SiO$_{2}$(101) (α-cristobalite, single SiOH: 4.9 nm⁻²), O atom (in C3H8O2V; bonded to V) of the adsorbed product of the step O-VO(OiPr)2* → O-VHO(OiPr)* + Me2C=O (earlier: VO(OiPr)3 binds at O-H and loses OiPr as iPrOH), coverage 0.61 per nm²
functional: HSE06 ΔSCF on r2SCAN+rVV10 geometries
remark: its lab check passed, but had no case like this; the product may have lower forms
core-level O 1s binding energy (from the vacuum level of the adsorbate-free surface, calibrated to one measured line): 537.00 eV
core-level O 1s binding-energy shift (relative to the substrate's own line): -0.95 eV

bixbyite-phase In$_{2}$O$_{3}$(111) after hydroxylation, with 3.4 OH/nm² in bridging positions, surface O atom (bonded to 3 In, and to Ga of the adsorbate; 0.4 Å below the adsorbate-free surface's top heavy atom) beside the adsorbed product of the step O-H* + GaEt3 → O-GaEt2* + C2H6, coverage 0.56 per nm²
functional: HSE06 ΔSCF on r2SCAN+rVV10 geometries
remark: its lab check passed, but had no case like this; the product may have lower forms
core-level O 1s binding energy (from the vacuum level of the adsorbate-free surface, calibrated to one measured line): 534.08 eV
core-level O 1s binding-energy shift (relative to the substrate's own line): 0.25 eV

pristine Cu(100), O atom (bonded to 4 Cu of the surface) of reacted N2O (split into N2 (on Cu) and O (on Cu)), coverage 0.99 per nm²
functional: RPBE ΔSCF on r2SCAN+rVV10 geometries
remark: other products may be lower
core-level O 1s binding energy (from the Fermi level, calibrated to one measured line): 529.37 eV

hydroxylated wurtzite ZnO(0001), with 5.6 bridging OH per nm², surface O atom (bonded to Zn, and to C of the adsorbate; accepting an H bond from O; 0.6 Å above the adsorbate-free surface's top heavy atom) beside intact adsorbed hexafluoroacetylacetone (enol), coverage 0.92 per nm²
functional: HSE06 ΔSCF on r2SCAN+rVV10 geometries
remark: its lab check passed, but had no case like this; the slab has an unscreened polarization field; the slab's own field lowers the top's lines by roughly 0.2 eV against the substrate's; a bond of the surface opens
core-level O 1s binding energy (from the vacuum level of the adsorbate-free surface, calibrated to one measured line): 534.11 eV
core-level O 1s binding-energy shift (relative to the substrate's own line): 1.00 eV

clean (111)-oriented Cu$_{2}$O surface, surface O atom (bonded to Cu, and to C and Zn of the adsorbate; 1.1 Å above the adsorbate-free surface's top heavy atom) beside reacted ZnEt2 (split into C2H5Zn (on Cu and O) and C2H5O (with O from the slab, with no bond to the surface)), coverage 0.81 per nm²
functional: HSE06 ΔSCF on r2SCAN+rVV10 geometries
remark: its lab check passed, but had no case like this; another termination may be more stable; the surface is metastable, as it has a lower form; includes a rearrangement of the slab; other products may be lower
core-level O 1s binding energy (from the vacuum level of the adsorbate-free surface, calibrated to one measured line): 536.64 eV
core-level O 1s binding-energy shift (relative to the substrate's own line): 0.97 eV

amorphous Al2O3 with 7.2 F per nm², surface O atom (bonded to O and 3 Al; 3.6 Å below the adsorbate-free surface's top heavy atom) beside reacted F2 (split into 2 × F (on Al)), coverage 0.90 per nm²
functional: PBEsol ΔSCF on r2SCAN+rVV10 geometries
remark: its lab check passed, but had no case like this; one small patch, and a learned potential made the glass; the surface is metastable, as it has a lower form; other products may be lower; less sure, as electrons probably drifted into a level that the hole pulls down
core-level O 1s binding energy (from the vacuum level of the adsorbate-free surface, calibrated to one measured line): 539.22 eV
core-level O 1s binding-energy shift (relative to the substrate's own line): 1.48 eV

pristine W(110), O atom (bonded to C, and to 2 W of the surface) of intact adsorbed butanal, coverage 0.88 per nm²
functional: r2SCAN ΔSCF on r2SCAN+rVV10 geometries
remark: its lab check passed, but had no case like this
core-level O 1s binding energy (from the Fermi level, calibrated to one measured line): 531.44 eV

bare (100)-oriented germanium surface with asymmetric dimers in a primitive (2×2) pattern, O atom (bonded to H and C; donating an H bond to O) of intact adsorbed hexafluoroacetylacetone (enol), coverage 0.78 per nm²
functional: HSE06 ΔSCF on r2SCAN+rVV10 geometries
remark: its lab check passed, but had no case like this
core-level O 1s binding energy (from the vacuum level of the adsorbate-free surface, calibrated to one measured line): 537.24 eV